First-principles data

At the r2SCAN level, Pb3Si2B6O16 (P-1) shows a formation energy of -2.44 eV/atom.